Computed values

formula  space group  case  experiment  theory  remark  result
BeZn3Te4  P-4m2  Br substituting for Te (next to 2 Be and 2 Zn), 1 in 16  -  HSE06 hybrid DFT  -  calculated largest eigenvalue gap in the neighborhood of the Fermi level 2.171 eV; calculated energy gap between occupied and unoccupied states 0.000 eV
YTlGeBr6  #149  Tl_i^0, 27-atom cell  -  HISS  -  calculated largest eigenvalue gap in the neighborhood of the Fermi level 3.370 eV; total magnetic moment per cell 1 μB; largest on-site spin moment 0.248 μB
KNa2AsS4  #121  As_Na^0, 32-atom cell  -  HSE06 hybrid DFT  doubtful  calculated largest eigenvalue gap in the neighborhood of the Fermi level 1.489 eV
La2Y2Zr3O12  R-3  Sc substituting for La, 1 in 4  -  HSE06 hybrid DFT  -  calculated largest eigenvalue gap in the neighborhood of the Fermi level 5.571 eV; calculated energy gap between occupied and unoccupied states 5.571 eV
Cs3GeF7  #127  -  -  HISS  -  calculated largest eigenvalue gap in the neighborhood of the Fermi level 8.024 eV; calculated energy gap between occupied and unoccupied states 8.024 eV
Mg3Al2Cd16Te21  #8  far pair  -  mBEEF  -  calculated largest eigenvalue gap in the neighborhood of the Fermi level 0.922 eV; calculated energy gap between occupied and unoccupied states 0.000 eV
CdSn3Se4  R-3m  neutral Cd-on-Sn antisite (site 2 of 2), 32-atom cell  -  HSE06 hybrid DFT  -  calculated largest eigenvalue gap in the neighborhood of the Fermi level 0.294 eV; calculated energy gap between occupied and unoccupied states 0.294 eV
Y3ScO6  R-3  Sb substituting for Sc (site 1 of 2), 1 in 4  -  HSE06 hybrid DFT  -  calculated largest eigenvalue gap in the neighborhood of the Fermi level 3.629 eV; calculated energy gap between occupied and unoccupied states 3.629 eV
wurtzite ZnSe  P63mc  Ta substituting for Zn, 4.17% Ta  undoped ZnSe (wurtzite, P63mc): band gap = 2.8 eV  DD-r2SCANH  doubtful: the cells may differ in a second way, such as a distortion that only some of them made, so their differences needn't come from the stated change  calculated largest eigenvalue gap in the neighborhood of the Fermi level 1.556 eV
Cd3Zn4Te7  P1  Bi substituting for Te (site 3 of 7), 1 in 14  -  r2SCAN+D4  -  calculated largest eigenvalue gap in the neighborhood of the Fermi level 0.930 eV; calculated energy gap between occupied and unoccupied states 0.000 eV
YCuO3  #57  -  -  DD-PBE0  -  calculated largest eigenvalue gap in the neighborhood of the Fermi level 2.461 eV; calculated energy gap between occupied and unoccupied states 2.461 eV
ordered Mg0.5Cd0.25Hg0.25Te  #82  I_Te, 1 in 16  -  PBEsol+D3  -  calculated largest eigenvalue gap in the neighborhood of the Fermi level 1.229 eV; calculated energy gap between occupied and unoccupied states 0.000 eV
Ta3V3O13  #8  -  -  sX-LDA  -  calculated largest eigenvalue gap in the neighborhood of the Fermi level 2.538 eV; calculated energy gap between occupied and unoccupied states 2.538 eV; largest on-site spin moment 1.924 μB
TiV3O8  #6  -  -  HISS  doubtful  calculated largest eigenvalue gap in the neighborhood of the Fermi level 3.555 eV
Hg3Zn3Se2Te4  #8  -  -  HSE06 hybrid DFT  -  calculated largest eigenvalue gap in the neighborhood of the Fermi level 0.649 eV; calculated energy gap between occupied and unoccupied states 0.649 eV
ordered Mg0.25Cd0.75Se0.25Te0.75  #160  v_Te^0 (site 2 of 3), 32-atom cell  -  HSE06 hybrid DFT  -  calculated largest eigenvalue gap in the neighborhood of the Fermi level 1.722 eV; calculated energy gap between occupied and unoccupied states 1.722 eV